First-principles data

| Compound | Case | Method | Remark | Result |
|---|---|---|---|---|
| clean TiN (100) facet | bis(ethylcyclopentadienyl)ruthenium adsorbed on a full inhibitor layer of bis(dimethylamino)dimethylsilane (bound by SiMe2(NMe2)2 → SiC4H12N* + C2H6N*; 1.1 per nm²), lateral cell area: 1.78 nm² | transition-state theory on optB88-vdW//r²SCAN+rVV10 | not checked against measurements; with estimated vibrations | Arrhenius activation energy of molecular desorption at 250 °C 0.80 eV; common logarithm of k$_{des}$ in s⁻¹ for the molecularly adsorbed species leaving intact at 150 °C 8.7; common logarithm of k$_{des}$ in s⁻¹ for the molecularly adsorbed species leaving intact at 250 °C 10.5; common logarithm of k$_{des}$ in s⁻¹ for the molecularly adsorbed species leaving intact at 350 °C 11.8 |
| gas-phase reaction Nb(CH3O)5 → NbO(CH3O)4 + CH3 | - | a collision-limit estimate on ωB97M-V//PBE0-D3(BJ) with Lindemann falloff | not checked against measurements | log10(k$_{max}$ / s⁻¹) at 300 °C in 100 Pa N$_2$, with k$_{max}$ an upper bound on the rate constant -12.4 |
| amorphous ternary oxide containing gallium and zinc in a mole ratio of 1 to 1 | H atom (neighbours Zn at 1.65 Å (which has 3 O), Zn at 1.73 Å (3 O); nearest O at 2.50 and 2.78 Å) at an O vacancy holding one H (charge 0; as H on metal; the missing O was bonded to 1 Ga and 3 Zn; nearest metals Zn at 1.7 Å, Zn at 2.0 Å, Ga at 2.2 Å, Zn at 2.3 Å and Ga at 3.3 Å) | LAK on r²SCAN geometries | not checked against measurements; a learned potential made the glass; this form is never the stable one in HSE06 | ¹H isotropic hyperfine coupling constant 7 MHz; principal value of A(¹H) with the smallest magnitude 5.7 MHz; middle eigenvalue of the ¹H hyperfine matrix (ordered by magnitude) 6.5 MHz; ¹H hyperfine interaction along the principal axis of strongest coupling 8.9 MHz |
| the gas-phase dissociation In(tBu)2 → In(tBu) + tBu | - | PBE0-D3(BJ)//ωB97X-D3(BJ) | not checked against measurements | BDE(0 K) 0.65 eV |